Calculated properties

| crystal | symmetry | case | functional | remark | result | experiment |
|---|---|---|---|---|---|---|
| SrPd4Si4 | I4/m | (101) surface, 8.0 Å film | mBEEF | doubtful: it includes the strain energy of another functional's geometry | surface energy per unit area 1.3 J m-2 | - |
| plutonium monosilicide | Pnma, no. 62 | - | r²SCAN | - | D(E) averaged from about 0.4 eV below to about 0.4 eV above E$_F$ 1.155 states/eV per atom; DOS spin polarization near E$_F$ 73.16 %; largest local magnetic moment (spin contribution) 5.087 μ_B | - |
| Mo$_3$IrPtAl$_3$ | R3, no. 146 | neutral iridium-on-platinum antisite defect (Ir$_{\mathrm{Pt}}$), 32-atom cell | r²SCAN+SOC | - | D(E) averaged from about 0.4 eV below to about 0.4 eV above E$_F$ 0.751 states/eV per atom | - |
| RbInPo | Cmcm, no. 63 | (110) surface, 8.9 Å film | PET-MAD-S 1.6 (machine-learned potential) | - | surface energy per unit area 0.4 J m-2 | - |
| LaOH | F-43m, no. 216 | neutral oxygen-site vacancy (V$_{\mathrm{O}}$), 24-atom cell | GGA-PBEsol | - | calculated maximum bandgap in the neighbourhood of the Fermi energy 2.440 eV; calculated energy of the lowest unoccupied state relative to the highest occupied state 0.000 eV | - |
| silver(I) nitrate | P2$_1$2$_1$2, no. 18 | substitutional lead impurity at the silver site (Pb$_{\mathrm{Ag}}$), 1 in 8 | HSE | doubtful: it includes the strain energy of another functional's geometry | energy of substitution 0.2 eV | - |
| YClBr$_2$ | C2/m, no. 12 | sheet, 5 layers | rVV10 | - | calculated smallest valence-to-conduction band gap at the same k-point 3.620 eV | - |
| Ca$_2$PdH$_4$ | I4/mmm, no. 139 | - | HSEsol | - | calculated smallest valence-to-conduction band gap at the same k-point 1.234 eV | - |
| Fr$_2$NbBr$_6$ | Fm-3m, no. 225 | - | r²SCAN+SOC | - | D(E) averaged from about 0.2 eV below to about 0.2 eV above E$_F$ 1.215 states/eV per atom | - |
| Sc$_{10}$Sb$_5$As$_3$Se$_2$ | Pm, no. 6 | - | PET-OMAD-S (machine-learned potential) | - | formation energy per atom -1.3 eV/atom | - |
| SiSTe | P21/c | sheet, 1 layer | HSE06+D3 | - | cleaving energy 0.1 J m-2 | - |
| Co$_2$GaSn$_3$ | Fmm2, no. 42 | - | PET-OMat-S (machine-learned potential) | - | Voigt–Reuss–Hill shear modulus 52.71 GPa; Young's modulus (Voigt–Reuss–Hill average) 135.3 GPa; highest Γ-point phonon frequency of the simulation cell 233.4 cm⁻¹; Poisson's ratio ν$_H$ in the Hill approximation 0.284; v$_L$ (polycrystal) 4.511 km/s; polycrystalline transverse sound velocity 2.479 km/s | - |
| silver bismuth tungstate | I-4, no. 82 | - | HSE | - | calculated maximum bandgap in the neighbourhood of the Fermi energy 3.881 eV; calculated energy of the lowest unoccupied state relative to the highest occupied state 3.881 eV | - |
| Au$_2$Al | Cmc2$_1$, no. 36 | - | GAM | doubtful: it includes the strain energy of another functional's geometry | formation energy per atom 0.0 eV/atom | Au2Al (γ): formation enthalpy = -104.7 kJ/mol |
| Ti$_4$Mo | P-1, no. 2 | neutral titanium-site vacancy (V$_{\mathrm{Ti}}$) (next to 4 Mo and 10 Ti), 30-atom cell, Ti-rich | HSE | doubtful: it includes the strain energy of another functional's geometry | formation energy 0.8 eV | - |
| ordered Cd$_{0.25}$Hg$_{0.75}$Te | R3m, no. 160 | (11-20) surface, 6.9 Å film | GGA-PBEsol | - | E$_{vac}$ − E$_{CBM}$ 4.1 eV | - |
| Ca2Ti2SnO8 | C2/m | (110) surface, 10.5 Å film | vdW-DF2 | - | E$_{vac}$ − E$_{VBM}$ 6.5 eV | - |
| ZrTaO$_4$ | P2$_1$/c, no. 14 | (001) surface, 10.5 Å film | HSE | - | E$_{vac}$ − E$_{CBM}$ 3.3 eV | - |
| scheelite calcium tungsten oxide | - | substitutional rhodium impurity at the tungsten site (Rh$_{\mathrm{W}}$), 12.5% Rh | GGA-PBEsol | - | M$_{tot}$ per cell 1 μ_B; largest local magnetic moment (spin contribution) 0.352 μ_B | - |
| Ag$_{12}$In$_3$Au | Fmm2, no. 42 | - | SG4 | - | D(E) averaged from about 0.4 eV below to about 0.4 eV above E$_F$ 0.292 states/eV per atom | - |
| Ti$_2$Si$_2$MoC$_5$ | P3m1, no. 156 | substitutional hafnium impurity at the titanium site (Hf$_{\mathrm{Ti}}$) (site 1 of 2), 1 in 8 | r²SCAN | - | cell parameter a 3.201 angstrom; cell parameter along the c axis 13.61 angstrom; mean distance between the dopant and its 4 nearest neighbours 2.134 angstrom; ΔV$_{atom}$/V$_{atom}$ 0.960 % | - |
| TaRhGe | Pnma, no. 62 | (010) surface, 7.7 Å film | PET-MAD-S 1.6 (machine-learned potential) | - | surface energy per unit area 2.6 J m-2 | - |
| Lu$_4$Sc$_2$IrO$_{12}$ | P1, no. 1 | - | HSE | - | density ρ 8.317 g/cc; ⟨d$_{NN}$⟩ 2.027 angstrom; cell parameter a 6.200 angstrom; b 6.241 angstrom; cell parameter along the c axis 6.309 angstrom; average distance between Sc and its 6 nearest neighbours 2.155 angstrom | - |
| NbPt$_3$ | - | (100) film, about 9 Å thick | GGA-PBEsol | - | electron work function 5.1 eV | - |